DFT results

orthorhombic BaSc2S2Se2 (Cccm)
functional: MS2
remark: doubtful: it includes the strain energy of another functional's geometry
formation energy: -1.89 eV per atom

tetragonal Co2PdPt5 (I4/mmm), ε_[001] = +1.2%, uniaxial
functional: r2SCAN+rVV10
net magnetic moment: 0.77 μB per atom

rhombohedral SrBi2Sc2O7 (R32)
functional: DFT-PBEsol
formation energy: -2.36 eV per atom

trigonal NaBaLaCl6 (P3)
functional: DFT-r2SCAN
remark: without LO-TO splitting
highest zone-center phonon frequency: 229 cm⁻¹

wurtzite SiGe (P63mc), +2.4% biaxial strain in the (0001) plane, other dimensions held
functional: WC
remark: doubtful: the gap is so narrow that the bands may be crossed or inverted
theoretical band gap: 0.03 eV
expt.: Si0.5Ge0.5 (alloy, amorphous): optical gap 1.45 eV (film, hydrogenated a-Si,Ge:H, about 50 at.% Ge, glow discharge, Tauc plot)

CsRbCa2As2 (P4mm)
functional: PET-OMat-S (machine-learned potential)
lowest optical phonon at the zone centre (negative if imaginary): 43.46 cm⁻¹

Hg4Br3Cl3I2 (Fmm2)
functional: r2SCAN+D3(BJ)
remark: doubtful: the cell and its end members may not have kept one structure
energy of mixing from Hg2Br3I and Hg2Cl3I in the Pmm2 structure: 4.349 meV/atom

cubic Mg3PCl3 (Pm-3m)
functional: DFT-r2SCAN
remark: doubtful
hole mass (harmonic mean over directions): 0.704 m_e

cubic TiMnRhGe (F-43m), (001)-plane biaxial strain: -1.6%
functional: DFT (LDA)
remark: doubtful: the gap is so narrow that the bands may be crossed or inverted
theoretical smallest direct gap: 0.052 eV

orthorhombic CrAu5 (Cmmm), (001)-plane biaxial strain: -2.25%
functional: DFT (LDA)
theoretical band gap: 0.00 eV

trigonal CsPbInCl6 (P312)
functional: r2SCAN+rVV10
volume: 35.8 Å³ per atom

tetragonal LiNiP (P4/nmm)
functional: PET-OMat-S (machine-learned potential)
formation energy: -0.63 eV per atom